LaCo2In5 in Immm | r2SCAN meta-GGA | Bader partial charge averaged over La sites: 1.51 e | Bader partial charge averaged over Co sites: -0.52 e | Bader partial charge averaged over In sites: -0.09 e
triclinic VTe₄O₁₂ in P1, #1 | r2SCAN meta-GGA | Bader partial charge averaged over V sites: 2.16 e | Bader partial charge averaged over Te sites: 2.97 e | Bader partial charge averaged over O sites: -1.17 e
Hf2Zr3P2Te4 in R-3m | r2SCAN+rVV10 | Bader partial charge averaged over Hf sites: 1.74 e | Bader partial charge averaged over Zr sites: 1.51 e | Bader partial charge averaged over P sites: -1.92 e | Bader partial charge averaged over Te sites: -1.04 e
monoclinic K₂Tl₂SnO₆ in C2/m, #12 | r2SCAN meta-GGA | Bader partial charge averaged over K sites: 0.85 e | Bader partial charge averaged over Tl sites: 1.54 e | Bader partial charge averaged over Sn sites: 2.47 e | Bader partial charge averaged over O sites: -1.21 e
tetragonal Sr₂ScIr₄Ge₃ in P4̄m2, #115 | r2SCAN meta-GGA | Bader partial charge averaged over Sr sites: 1.39 e | Bader partial charge averaged over Sc sites: 1.54 e | Bader partial charge averaged over Ir sites: -1.19 e | Bader partial charge averaged over Ge sites: 0.14 e
FrIn4Br5 in C2/m | r2SCAN+rVV10 | Bader partial charge averaged over Fr sites: 0.84 e | Bader partial charge averaged over In sites: 0.71 e | Bader partial charge averaged over Br sites: -0.74 e
KAuTe3 in C2/c | r2SCAN+rVV10 | Bader partial charge averaged over K sites: 0.82 e | Bader partial charge averaged over Au sites: -0.31 e | Bader partial charge averaged over Te sites: -0.17 e
cubic La₄GaSe₃ in Pm3̄m, #221 | r2SCAN+rVV10 | Bader partial charge averaged over La sites: 1.51 e | Bader partial charge averaged over Ga sites: -1.59 e | Bader partial charge averaged over Se sites: -1.48 e